First-principles data

When the reaction Si-C + HBr → Si-Br + H-C of one molecule with one Si-C bond in amorphous SiOCN (hydrogen content 11 at.%, cell composition Si₄₀O₄₀N₁₈C₁₀H₁₄) (at one 1.84 Å bond picked as typical, with the attacked Si bonded to 1 O and 3 C, and the leaving C to 2 H and 2 Si at angles of 105°, 109° and 114° to the bond) is calculated with r²SCAN+rVV10 (remark: this method missed its lab check on reaction energies; the glass is a bond-switching model), the energy change on reaction, starting from the free gas and the gas-free glass (negative when favoured) is 0.76 eV.
When an O atom (bonded to 1 In and 3 Ga; 2.74 Å from the defect) at an O vacancy holding one H (charge +1; as H on metal; the missing O was bonded to 1 In and 2 Ga; nearest metals Ga at 1.9 Å, In at 2.3 Å, Ga at 2.5 Å, Ga at 2.8 Å and Ga at 3.5 Å) in amorphous ternary oxide containing indium and gallium in a mole ratio of 1 to 2 is calculated with HSE06 on r²SCAN geometries (remark: such values missed their lab check; a learned potential made the glass), the oxygen-17 quadrupolar coupling C_Q is 1.89 MHz.
When an ordered monolayer of the alcohol C18H38O (R-OH → RO* + H*, R = octadecyl, H* on a surface anion) on bare β-Ga₂O₃(010) (2.91 molecules per nm², 2 per cell) is calculated with rev-vdW-DF2 (remark: this kind of calculation missed its lab check; such tilts were far too large), the average tail tilt angle from the surface normal is 58.5 deg.
When an intermediate minimum on the potential energy surface for the gas-phase ligand exchange ZrF₄ + BCl₃ → ZrClF₃ + BCl₂F (singlet, with both the old and the new bonds) is calculated with PW6B95-D3(BJ)//ωB97X-D3(BJ) (remark: not checked against measurements), the enthalpy at 298 K with respect to the infinitely separated reactants is -48.3 kJ/mol.
When the reaction Rh(Me-amd)(CO)2* → Rh(CH3NC(CH3)NCH2)(CO)2* + H* on Rh(111) precovered with 23.5 B per nm² (1.57 nm² cell, Me-amd: N,N'-dimethylacetamidinate) is calculated with RPBE//rev-vdW-DF2 (remark: this method puts whole depositions too far uphill; the surface itself rearranges; an adsorbed state may be short-lived; the layer rearranges into a lower form than its reference; the layer has a lower arrangement that the search missed; the search may have missed a lower arrangement of the layer), the energy of reaction with all species adsorbed separately is -2.01 eV.
When the O–H complex (O_N–Hᵢ) in β-Si₃N₄ (#176) (on the N site with 3 Si neighbours at a mean 1.73 Å, net spin 0 μB at charge +2 and 1 μB at charge +1) is calculated with HSE (remark: one charge is never the lowest (negative U); the pair isn't bound at some charges; such energies were too low in their lab check), the optical ionization energy (vertical) for electron detrapping from charge +1 is 3.77 eV and the classical (Franck-Condon) emission energy for radiative hole capture at charge +1 is 2.00 eV.
When the As–Mn complex (As_N–Mn_Ga) in hexagonal GaN (charge +2, spin 1, about C3v symmetry, nucleus: N with 1 Mn at 1.81 Å and 3 Ga at 2.01 to 2.03 Å, 1.81 Å from the atom with the most spin, mean of 3 alike) is calculated with r²SCAN on HSE06 geometries (remark: in a test radical the isotropic part was over 25% off the all-electron value), the a_iso(¹⁴N) is -2.33 MHz and the ¹⁴N anisotropic hyperfine constant b (A∥ = a + 2b) is -1.74 MHz.
We ran r²SCAN on Cl on O's site in amorphous In2O3 (mean over sites) (remark: a learned potential made the glass; not checked against measurements; a lower hop is often missed; one hop doesn't show how mobile it is) and found that its minimum migration barrier for a single Cl hop in the +1 charge state is 1.06 eV.